When rhombohedral AlAuAsBr (R3m) is calculated with DFT (PBE), the calculated band gap is 0.9 eV. When InGa3Se2S2 (P3m1) is calculated with PBE+D3(BJ), the lowest ω_opt(Γ) (< 0 if imaginary) is 22.12 cm^-1. When TaNbAsP (Imm2) (+0.8% uniaxial strain along [010]) is calculated with r2SCAN meta-GGA, the cell volume per atom is 17 Å3/atom. When trigonal Al₂GaInSb₄ (P3m1) (ordering with P3m1 symmetry, 40% of pairs unlike) is calculated with DFT (PBEsol), the energy relative to the P3m1 ordering with 20% unlike pairs is -0.827 meV/atom.